Calculated properties

Formula; Symmetry; Case; Method; Computed band gap [eV]
SrGaN; P4/nmm, tetragonal; -; HISS; 0.00
SnC6Si; P3m1; -; rSCAN; 0.00
MgZr3; I4/mmm; -; HISS; 0.00
Hf₂TaNbSiGe; C2/c, monoclinic; -; r2SCAN+SOC; 0.00
Sr₂La₂NaLiS₂Se₄; Amm2, orthorhombic; -; HSE06; 2.64
MgZn₂S₃; I4̄m2, tetragonal; P = 1 GPa; vdW-DF3-opt1; 2.41
Ti₃B₂; P4/mbm, tetragonal; same cell size and shape as V₃B₂; HSE06; 0.00
ordered GaP₀.₈Sb₀.₂; Cm, monoclinic; same cell size and shape as Ga₅As₄Sb; HSE06; 0.96